DFT results

At the PBE0-D3(BJ)//ωB97X-D3(BJ) level, the product complex of the gas-phase reaction Si(CH3)2(N(CH3)2)2 + Si(NH2)4 → Si(CH3)2(NH2)(N(CH3)2) + Si(NH2)3(N(CH3)2) (singlet; second reactant: a molecular model of an amino group; surface modeled: silicon nitride) (remark: not checked against measurements) shows a relative enthalpy at 298 K (vs. separated reactants) of -32.5 kJ/mol.
At the PW6B95-D3(BJ)//ωB97X-D3(BJ) level, the reactant complex of the gas-phase oxidative addition RhCp(CO) + CH3OH → RhH(CH3O)Cp(CO) (singlet state) (remark: not checked against measurements) shows a relative enthalpy at 298 K (vs. separated reactants) of -77.7 kJ/mol.
At the ωB97M-V//ωB97X-D3(BJ) level, the product complex of the gas-phase ligand exchange ScCp3 + AlH3 → ScHCp2 + AlH2Cp (singlet state) (remark: not checked against measurements) shows a relative enthalpy at 298 K (vs. separated reactants) of -140.2 kJ/mol.
According to r²SCAN-D4//ωB97X-D3(BJ), the reactant complex of the gas-phase reaction Si(CH3)2(N(CH3)2)2 + Si(OH)(OSiH3)3 → Si(CH3)2(N(CH3)2)(OSi(OSiH3)3) + HN(CH3)2 (singlet; second reactant: a molecular model of a lone silanol; surface modeled: silica) (remark: not checked against measurements) has a relative enthalpy at 298 K (vs. separated reactants) of -53.8 kJ/mol.
According to r²SCAN-D4//ωB97X-D3(BJ), the reactant complex of the gas-phase insertion MoOCl4 + SiF2 → MoO(SiClF2)Cl3 (singlet) (remark: not checked against measurements) has a relative enthalpy at 298 K (vs. separated reactants) of -33.1 kJ/mol.
At the PW6B95-D3(BJ)//ωB97X-D3(BJ) level, the product complex of the gas-phase protolysis RhCp(CO)2 + N2H4 → Rh(NH2NH)(CO)2 + CpH (singlet state) (remark: not checked against measurements) shows a relative enthalpy at 298 K (vs. separated reactants) of 68.0 kJ/mol.
At the PBE0-D3(BJ)//ωB97X-D3(BJ) level, the reactant complex of the gas-phase reaction HfCp2Cl2 + SiH3NHSiH3 → Hf(N(SiH3)2)CpCl2 + CpH (singlet; second reactant: a molecular model of an imide bridge; surface modeled: silicon nitride) (remark: not checked against measurements) shows a relative enthalpy at 298 K (vs. separated reactants) of -29.8 kJ/mol.
According to PW6B95-D3(BJ)//ωB97X-D3(BJ), an intermediate of the gas-phase oxygen transfer CoCp(CO) + N2O → CoOCp(CO) + N2 (multiplicity = 3, bonds present: both old and new) (remark: not checked against measurements) has a relative enthalpy at 298 K (vs. separated reactants) of 55.1 kJ/mol.
According to PW6B95-D3(BJ)//ωB97X-D3(BJ), the reactant complex (RC) for the insertion reaction NbCl5 + SiCl2 → Nb(SiCl3)Cl4 in the gas phase (singlet state) (remark: not checked against measurements) has a relative enthalpy at 298 K (vs. separated reactants) of -52.9 kJ/mol.
According to ωB97M-V//ωB97X-D3(BJ), the product complex of the gas-phase reaction Hf(CH3O)(MeCp)2(CH3) + Si(NH2)4 → Hf(CH3O)(MeCp)2(NH2) + Si(CH3)(NH2)3 (singlet; second reactant: a molecular model of an amino group; surface modeled: silicon nitride) (remark: not checked against measurements) has a relative enthalpy at 298 K (vs. separated reactants) of -44.9 kJ/mol.
According to r²SCAN-D4//ωB97X-D3(BJ), an intermediate in the gas-phase ligand-exchange reaction AlF3 + TiCl4 → AlClF2 + TiCl3F (S = 0, new bonds formed and old bonds not yet broken) (remark: not checked against measurements) has a relative enthalpy at 298 K (vs. separated reactants) of -95.7 kJ/mol.
According to PBE0-D3(BJ)//ωB97X-D3(BJ), the reactant complex of the gas-phase protolysis Ir(MeCp)(cod) + HCOOH → Ir(HCOO)(cod) + MeCpH (singlet; MeCpH: 1-methylcyclopentadiene, cod: 1,5-cyclooctadiene) (remark: not checked against measurements) has a relative enthalpy at 298 K (vs. separated reactants) of -36.8 kJ/mol.
At the ωB97M-V//ωB97X-D3(BJ) level, the product complex of the vapor-phase ligand redistribution SiF4 + Al(CH3)3 → SiF3CH3 + Al(CH3)2F (singlet state) (remark: not checked against measurements) shows a relative enthalpy at 298 K (vs. separated reactants) of -117.1 kJ/mol.
At the PBE0-D3(BJ)//ωB97X-D3(BJ) level, the product complex of the gas-phase protolysis Cu(Me-amd) + HCl → CuCl + HMe-amd (singlet; HMe-amd: N,N'-dimethylacetamidine, Me-amd: N,N'-dimethylacetamidinate) (remark: not checked against measurements) shows a relative enthalpy at 298 K (vs. separated reactants) of -276.5 kJ/mol.
At the ωB97M-V//ωB97X-D3(BJ) level, the post-reaction complex in the gas-phase reaction of CH3CH2SH with Si(O)(OSiH3)3 to give CH2CH2SH and Si(OH)(OSiH3)3 (doublet; second reactant: a molecular model of a non-bridging oxygen, which is an Si-O radical; surface modeled: silica) (remark: not checked against measurements) shows a relative enthalpy at 298 K (vs. separated reactants) of -114.4 kJ/mol.
According to r²SCAN-D4//ωB97X-D3(BJ), the reactant complex of the gas-phase reaction MoF6 + cyclo[NHSiH2NHSiH2] → Mo(NHSiH2NHSiH2F)F5 (singlet; second reactant: a molecular model of a silazane ring of two Si; surface modeled: silicon nitride) (remark: not checked against measurements; a structure keeps a stray imaginary mode) has a relative enthalpy at 298 K (vs. separated reactants) of -32.8 kJ/mol.